Crystal	Symmetry	System	Method	Remark	Result
GaCl3 (gallium trichloride)	-	sheet, constrained to the ScCl3 lattice	PW91	-	ionization energy 7.94 eV
TiGa2	P6/mmm	-	DFT (PBE)	-	atomic volume 16.1 Å³ per atom
defect chalcopyrite cadmium gallium telluride	-	-	DFT (PBEsol)	-	bulk modulus K 30 GPa
PbSnSSe	Amm2, no. 38	uniaxially strained by -1% along [100]	GLLB-SC	-	directional harmonic mean hole mass ⟨1/mh*⟩⁻¹ 0.185 mₑ
CsLuTi2O6	P4/mmm, no. 123	-	DFT (PBE)	-	atomic volume 12.3 Å³ per atom
LiAlCo4Se8	F-43m, no. 216	-	DFT (PBEsol)	doubtful: the gap is so narrow that the bands may be inverted	directional harmonic mean hole mass ⟨1/mh*⟩⁻¹ 1.900 mₑ
ordered CdS0.2Se0.8	R3m, no. 160	-	MACE-MPA-0 (machine-learned potential)	-	E_f -0.63 eV per atom
MgLa2Ni2	P4/mbm, no. 127	biaxially strained by -1% in the (001) plane	DFT (PBEsol)	-	mean in-plane normal stress in the tension-positive convention -0.720 GPa
CuZn5O6	P3m1, no. 156	-	vdW-DF-C09	doubtful	density of electronic states g(E) within roughly 0.4 eV on either side of the Fermi level 0.251 states/eV per atom
KMgSb	P4/nmm, no. 129	biaxially strained by -4.5% in the (110) plane	DFT-LDA	-	lowest zone-center optical phonon frequency (negative if imaginary) 77.46 cm^-1
B-alpha cesium tin iodide	-	uniaxially strained by +1.6% along [001]	DFT (r2SCAN)	-	calculated bandgap energy 0.48 eV
TaTi2C2Si	P3m1, no. 156	sheared by +3% between the [1-100] and [11-20] axes	DFT (r2SCAN)	doubtful: the average over energy may be far from the value at the Fermi level itself, and can even change the other way	density of electronic states g(E) within roughly 0.4 eV on either side of the Fermi level 0.321 states/eV per atom
ilmenite-type manganese metastannate	-	-	DFT (r2SCAN)	-	calculated bandgap energy 0.96 eV
ordered Hf0.75Zr0.25N	R-3m, no. 166	biaxially strained by +3% in the (10-10) plane	DFT (PBE)	-	strain component in the direction normal to (10-10) -2.036 %
GeS (germanium monosulfide)	-	sheet	PET-OMAD-S (machine-learned potential)	-	average two-dimensional elastic modulus E2D 31.57 N/m
MgZn2O3	P3m1	-1.2% biaxial strain in the (0001) plane	rigid-ion Morse (force field)	-	strain-induced change in total energy 1.882 meV/atom; mean in-plane normal stress in the tension-positive convention -2.179 GPa